Calculated properties

Task: estimate the PBEsol result for a (100) film of ScNiC2 (about 8 Å thick, with Fe for the outermost Ni).
Answer: net moment 0.14 μB/atom

Task: estimate the PBEsol result for Ru2Ni2Cu3 in R3m.
Answer: density of states within about 0.4 eV of the Fermi level 1.050 states/eV per atom

Q: What does AM05 give for Se substituting for Cl in Ba4As2ClI in P2/m (1 in 4)?
A: The net spin moment of the cell is 0.999 μB and the largest spin moment on one atom is 0.387 μB.

Task: estimate the r²SCAN result for the neutral Al vacancy (next to 8 Al and 4 Ta) in tetragonal intermetallic Ta<sub>4</sub>Al<sub>5</sub> in I4/mmm (27-atom simulation cell).
Answer: density of states within about 0.4 eV of the Fermi level 0.389 states/eV per atom